HSE predicts that a sheet of MoW2S3Te3 (remark: doubtful: it includes the strain energy of another functional's geometry) has a ΔE_mix vs. isostructural 2D MoSTe and 2D WSTe of -3.105 meV atom⁻¹.